Within rev-vdW-DF2, HI on the (0001) surface of ruthenium precovered with 5.9 iodine atoms per nm² (slab area 1.02 × 10⁻¹⁴ cm² per cell) is found to have a net QTAIM charge on the adsorbate of 0.06 e, a ΔWF on adsorption of -0.13 eV and a highest harmonic wavenumber of the adsorbate of 1615 cm-1.
gaseous ReOF4 (name: tetrafluorooxorhenium) was studied in ωB97X-D3(BJ), where its E_ZPE equals 0.356 eV, its lowest harmonic vibrational frequency equals 92 cm-1 and its highest harmonic vibrational frequency equals 1161 cm-1.
Within r²SCAN, Fe replacing Ir at the peak of the γ-surface path for a 1/6[11-2] displacement on (111) in Ir (Fm-3m) is found to have a magnetic moment of the iron atom on the lattice site closest to the fault of 3.16 μ_B and a magnetic moment of the iron atom at a site remote from the fault plane of 3.16 μ_B.
A Si atom (bonded to 4 C at 1.85 to 1.91 Å; 4.8 Å from the defect's centre; 5.8 Å into the 4H-SiC from the interface at the Si face (0001) of 4H-SiC) at interstitial H (charge -1; 2.5 Å into the 4H-SiC from the interface at the Si face (0001) of 4H-SiC) in a stack of SiO2/4H-SiC structure (polar faces) after nitridation was studied in PBEsol ΔSCF on HSE06 geometries (remark: atoms' shifts narrowly missed their lab check; one small model of the interface; the frozen core made Si's shifts 12% too large in test molecules), where its defect-induced shift in the Si 2p binding energy of the same atom equals -0.36 eV, its Si 2p ΔBE, initial-state part (with defect minus without, same atom) equals -0.36 eV and its final-state relaxation contribution to the Si 2p BE shift vs. the same atom with no defect equals 0.00 eV.
Within r²SCAN, an isolated 1.07 nm thick (111) slab of AlNi (Pm-3m) (13 atomic layers thick, Al-terminated top and bottom, top side covered with 7.1 ordered O adatoms per nm²) (remark: not checked against measurements) is found to have an adsorption energy per O atom relative to ½ O2 (negative = bound, no ZPE) of -2.97 eV.
Within optB88-vdW//r²SCAN+rVV10, the reaction Ru(CO)3(tmm·H)* + H2 → RuH(CO)3(tmm·H)* + H* (with that H on an atom that held the fragment) on hydroxylated monoclinic ZrO2(-111), with 4.5 bridging OH per nm², carrying the product of O-H* + Ru(tmm)(CO)3 → O-Ru(CO)3(tmm·H)* (1.33 nm² of surface per supercell) (remark: not checked against measurements; the reference surface relaxed to a lower form; the surface rearranged as it relaxed) is found to have a ΔETS (vs. separated reactants) of 1.12 eV and an energy change of reaction from isolated reactants to adsorbed products of -0.37 eV.
acid hydrolysis of the Si–N bond in the silicon nitride cluster model Si(NH2)3-NHSi(NH2)3 by H3O⁺ in aqueous solution (3 additional explicit water molecules, 1 M etchant, associative mechanism) was studied in ωB97M-V/C-PCM//B3LYP-D4 (remark: this method missed its lab check), where its ΔG_IM4 relative to the sum of the isolated reactants (adduct, T = 25 °C) equals -25.7 kJ mol⁻¹, its G(fifth intermediate, adduct) − G(separated reactants) at 25 °C equals -67.2 kJ mol⁻¹, its Gibbs energy of the sixth activated complex (Si-N cleavage) minus the summed Gibbs energies of the isolated reactants at 25 °C equals -44.5 kJ mol⁻¹ and its ΔG(separated reactants → product complex) at 25 °C equals -129.2 kJ mol⁻¹.
Within HSE, O interstitial near the amorphous Al2O3/amorphous InGaZn4O7 interface (within amorphous Al2O3, 2.3 Å off interface 2, attached to 3 Al in charge state q = 0, to 3 Al in charge state q = -2) (remark: one site in one model; the defect moves or rebonds away from this site; not converged with the cell's size; this method missed its lab check; includes rebonding) is found to have a ΔQ between the relaxed geometries of charge states 0 and -2 of 14.2 amu^½ Å.
Within r²SCAN ΔSCF on r²SCAN+rVV10 geometries, a surface W atom (bonded to 10 W, and to F of the adsorbate; 0.1 Å above the adsorbate-free surface's top heavy atom; one of 4 alike) beside reacted F2 (split into 2 × F (on W)) on adsorbate-free W(110) (surface coverage 0.88 nm⁻²) (remark: its lab check passed, but had no case like this; other products may be lower) is found to have a BE(W 4f7/2) relative to the Fermi edge with single-line experimental calibration of 31.43 eV, a W 4f7/2 chemical shift referenced to the substrate's own W 4f7/2 line of 0.03 eV, a W 4f7/2 XPS shift due to initial-state effects, measured from the substrate's own peak of 0.27 eV and a final-state term of ΔEB(W 4f7/2) relative to the substrate peak of -0.24 eV.
gaseous Pd(acac)2 (name: bis(acetylacetonato)palladium) was studied in ωB97X-D3(BJ), where its net Hirshfeld charge on the Pd atom equals 0.66 e and its Hirshfeld charge on each acetylacetonato ligand equals -0.33 e.
Within harmonic transition-state theory on rev-vdW-DF2, the elementary step SiCl3CH3* → CH3* + SiCl3* on Ni-terminated δ-phase Ni2Si(100) (b < a < c setting) (remark: this method missed its lab check on barriers) is found to have a log10(kf/s⁻¹) at 200 °C of 4.1, a log10(kf/s⁻¹) at 300 °C of 5.5, a log10(kf/s⁻¹) at 400 °C of 6.5, a log10 of the reverse rate coefficient in s⁻¹ per surface site at 300 °C, for unit coverages of the reacting species of 3.4 and a log10 of the probability of reaction per surface impingement from the gas at 300 °C of -2.4.
gaseous Mo(O)H2 (name: dihydridooxomolybdenum) was studied in CCSD(T)//ωB97X-D3(BJ) (remark: not checked against measurements), where its vertical ionisation energy (VIE) equals 9.46 eV, its AIE equals 8.23 eV and its vertical first electron affinity equals 1.31 eV.
Within PBEsol on HSE06 geometries, hydrogen at an interstitial site adjacent to a zirconium-for-silicon substitution in quartz (SiO2) (P3221) (charge 0, spin 1/2, about C1 symmetry, nucleus: Zr with 4 O at 1.93 to 2.19 Å, part of the defect and with the most spin) (remark: not checked against measurements; this charge is never the stable one; the sign means little, as η is near 1) is found to have a ⁹¹Zr nuclear quadrupole coupling constant (NQCC) of 43.7 MHz.
F trapped at a vacancy of Rh in RhAl (Pm-3m) (F next to 2 Al, including the vacancy's formation, F taken from F2 gas, removed Rh referred to the pure element) was studied in r²SCAN (remark: not checked against measurements), where its heat of solution without zero-point correction equals 0.07 eV and its zero-point-corrected energy of solution ΔE_sol equals 0.08 eV.
Within transition-state theory on rev-vdW-DF2//r²SCAN+rVV10, tetrakis(dimethylamido)molybdenum adsorbed on a full inhibitor layer of aniline (bound by aniline → C6H6N* + ½ H2; 2.6 per nm²) on clean molybdenum (110) surface (1.54 nm² of surface per supercell) (remark: not checked against measurements; with estimated vibrations) is found to have a log10 of the molecular desorption rate constant in s⁻¹ at 150 °C of 12.0.
Within r²SCAN on HSE06 geometries, an aluminum vacancy defect adjacent to a carbon-for-aluminum substitution in α-Al2O3 (charge state +3, total spin 5/2, approximate point group C1) is found to have a total net spin on aluminum atoms of -0.09 electrons, a total net spin on carbon atoms of 0.00 electrons and a total net spin on oxygen atoms of 5.09 electrons.
Within HSE06 on r²SCAN geometries, an O atom (bonded to 1 In and 2 Ga at 1.80 to 2.12 Å) in In-Ga-Zn oxide (amorphous, 3:1:1 metal atomic ratio) (no defects, quench #1) (remark: such values missed their lab check; a learned potential made the glass) is found to have a ¹⁷O quadrupolar coupling constant C_Q of 6.02 MHz.
An O atom (neighbours Zn at 1.99 Å (which has 5 O), In at 2.16 Å (5 O), In at 2.18 Å (6 O), In at 2.28 Å (5 O)) in In-Ga-Zn oxide (amorphous, 5:1:3 metal atomic ratio) (defect-free, melt-quenched sample 3, broadened by 1 eV, energy scale aligned to the experimental peak of ZnO) was studied in r²SCAN with a full core hole (remark: not checked against measurements; a learned potential made the glass), where its O K-edge absorption cross section at the 1st of 3 peaks equals 0.97 Mb, its O K-edge XAS peak cross-section (peak 2 of 3) equals 0.72 Mb and its O K-edge XANES peak cross-section (peak 3 of 3) equals 0.76 Mb.
A neutral In atom on Al's site in H-covered AlN(0001) (H on three top atoms in four, 1.00 nm² cell) was studied in r²SCAN+rVV10 (remark: this method missed its lab check; includes a rearrangement of the surface), where its segregation energy from the fifth atomic layer to the top atomic layer (a covered site) (negative if favourable) equals -1.28 eV, its segregation energy from the fifth atomic layer to the top atomic layer (a threefold site) (negative if favourable) equals -0.68 eV and its segregation energy from the fifth atomic layer to the third atomic layer (negative if favourable) equals 0.03 eV.
GaN (P63mc) (B4 structure, tensile axis ∥ [0001], uniaxial stress state) was studied in r²SCAN, where its transverse strain along [2-1-10] at 1% tensile strain equals -0.2 %, its transverse strain along [2-1-10] at 2.5% tensile strain equals -0.4 %, its transverse strain along [2-1-10] at 5% tensile strain equals -0.8 %, its transverse strain along [2-1-10] at 7.5% tensile strain equals -1.1 %, its transverse strain along [2-1-10] at 10% tensile strain equals -1.2 % and its transverse strain along [2-1-10] at 12.5% tensile strain equals -1.3 %.
substitutional Ga on one Si site 1.9 Å below the Si-terminated PtSi(011) surface (c > a > b cell setting) was studied in RPBE on rescaled rev-vdW-DF2 geometries (remark: the same calculation in rev-vdW-DF2 missed its lab check on pure metals), where its formation energy of substitutional Ga at the Si site relative to GaH3(g) − 3/2 H2(g) and Si(s) equals -1.12 eV and its energy of segregation from the corresponding site 5.1 Å deep to this site (negative if favorable) equals 0.23 eV.
Within r²SCAN+rVV10, sphalerite-structure GaN:(Ca,Ti) with 8.33 at.% Ca and 8.33 at.% Ti relative to all cations (zero external stress, random alloy modelled by one Ga40Ca4Ti4N48 SQS) (remark: not checked against measurements) is found to have an energy referenced to the wurtzite polymorph of 14.7 meV per formula unit.
Within scalar-relativistic MP2, an isolated pair of neutral Se and Os atoms (lowest electronic state found, relative to the separate atoms) (remark: not checked against measurements; lacks spin-orbit coupling, which matters here) is found to have an energy relative to the separated atoms at R = 1.8 Å of -0.514 eV and an energy relative to the separated atoms at R = 2 Å of -2.900 eV.
the gas-phase dissociative electron attachment e⁻ + La(iPrCp)3 → La(iPrCp)2⁻ + iPrCp was studied in PBE0-D3(BJ)//ωB97X-D3(BJ) (remark: not checked against measurements; a ground state's spin is unsure), where its thermodynamic threshold energy at 0 K equals 3.68 eV.